Calculated properties

CoNiSi4 (space group P4/mmm, tetragonal), pressurized to 1.5 GPa / revPBE / mean density of states in a window of roughly ±0.2 eV centred on E_F 0.181 states/eV per atom
Au2C3I (space group R-3m, rhombohedral) / DFT-PBEsol / mean density of states in a window of roughly ±0.4 eV centred on E_F 0.269 states/eV per atom
TiNb3Co8 (space group P-4m2, tetragonal), (001) plane strained biaxially by -1.5% / DFT-PBE / calculated E_g 0.00 eV
Cd2Bi2Se5 (space group P-3m1, trigonal) / rev-vdW-DF2 / Hill-averaged shear modulus G_H 23.11 GPa / E_Hill 58.79 GPa / single-crystal elastic constant C11 86.22 GPa / single-crystal elastic constant C12 32.10 GPa / single-crystal elastic constant C13 27.78 GPa
Fe3Pd4Pt (space group I4/mmm, tetragonal) / EAM (force field) / volume per atom 13.6 Å³ per atom
AgGaOTe (space group R3m, rhombohedral), lattice parameters set to AgGaOSe values / SCAN (remark: doubtful) / mean carrier speed at the Fermi energy 6.942 10⁵ m/s
SnSi4C2Ge3 (space group Cm), -1% biaxial strain in the (001) plane / DFT-PBEsol / volume per atom 17.2 Å³ per atom
ordered Sn0.1Ge0.1Si0.8 (space group R3m, rhombohedral) / PET-OMAD-S (machine-learned potential) / volume per atom 21.5 Å³ per atom